Computed values

AlMg2LiS4 (Pmn21) | GGA-PBE | total magnetic moment per atom 0.00 μB/atom
GaFeBaO4 (P63) | r²SCAN+U | total magnetic moment per atom 0.00 μB/atom
RhAgF6 (P-1) | r²SCAN | total magnetic moment per atom 0.25 μB/atom
TaHfInO6 (P-1) | GGA-PBE | total magnetic moment per atom 0.00 μB/atom
ReCa3C3 (P63/m) | r²SCAN | total magnetic moment per atom 0.14 μB/atom
Pd4Y3Si4 (Immm) | r²SCAN | total magnetic moment per atom 0.00 μB/atom
Cs4I3Br (Pmm2) | HSE | total magnetic moment per atom 0.00 μB/atom
CuMnLi2P2 (I-42d) | r²SCAN | total magnetic moment per atom 0.67 μB/atom
MnLiSb (P4/nmm) | r²SCAN+rVV10 | total magnetic moment per atom 0.00 μB/atom
FeLiF4 (P-421m) | PBE+U | total magnetic moment per atom 0.00 μB/atom
Cu2SrLiF7 (P1) | r²SCAN (remark: the magnetic order is undecided) | total magnetic moment per atom 0.00 μB/atom
ammonium fluoride (P63mc) | GGA-PBE | total magnetic moment per atom 0.00 μB/atom
Mn2LiRbP2 (P-3m1) | r²SCAN+rVV10 | total magnetic moment per atom 0.00 μB/atom
Ir2DyB2 (Fddd) | GGA-PBE (remark: 4f moments left out) | total magnetic moment per atom 0.00 μB/atom
Bi2YLu (R-3m) | r²SCAN | total magnetic moment per atom 0.00 μB/atom
PtNiO3 (R3c) | r²SCAN+U | total magnetic moment per atom 0.00 μB/atom
NaNiF3 (Cmcm) | GGA-PBE | total magnetic moment per atom 0.00 μB/atom [lab value: NaNiF3 (phase not stated): saturation moment per atom = 0.0118 μB (in a saturating field, 77 K, weak ferromagnetic moment of canted antiferromagnet)]
Na6MnSe4 (P63mc) | r²SCAN+rVV10 | total magnetic moment per atom 0.00 μB/atom
KAl2B2O6F (R32) | HSE | total magnetic moment per atom 0.00 μB/atom
PaSbAs (P4/nmm) | r²SCAN | total magnetic moment per atom 0.00 μB/atom
Mg2PdIn (Fm-3m) | GGA-PBE | total magnetic moment per atom 0.00 μB/atom
ordered Hg0.75Zn0.25Br (P-1) | r²SCAN+D4 | total magnetic moment per atom 0.00 μB/atom
gamma-Si3N4 (Fd-3m) | r²SCAN | total magnetic moment per atom 0.00 μB/atom
dimanganese phosphide (P-62m) | GGA-PBEsol | total magnetic moment per atom 0.27 μB/atom
tripotassium arsenide (R3m) | HSE | total magnetic moment per atom 0.00 μB/atom
Cr3AlS6 (Pna21) | r²SCAN | total magnetic moment per atom 0.90 μB/atom
SrPtAs (P63/mmc) | r²SCAN | total magnetic moment per atom 0.00 μB/atom
W2TiScB6 (Amm2) | r²SCAN | total magnetic moment per atom 0.00 μB/atom
Fe3Mn2Li3O8 (P-42m) | r²SCAN | total magnetic moment per atom 0.22 μB/atom
Fe4MnF15 (C2) | r²SCAN+U | total magnetic moment per atom 0.00 μB/atom
colquiriite lithium calcium aluminium fluoride | HSE | total magnetic moment per atom 0.00 μB/atom
NiBaO2 (Cmcm) | GGA-PBE | total magnetic moment per atom 0.00 μB/atom